Simulation summary

- Co₄MgGe (cobalt magnesium germanide) (No. 187): DFT-LDA N(E) within ~0.2 eV of EF 1.696 states/eV per atom, near-EF spin polarization -59.49 %, highest spin magnetic moment among all atomic sites 1.249 μ_B
- Na₂Ni₃SbO₈ (No. 166): CHGNet 0.3.0 (machine-learned potential) lowest zone-centre optic mode frequency (negative when imaginary) -205.4 cm-1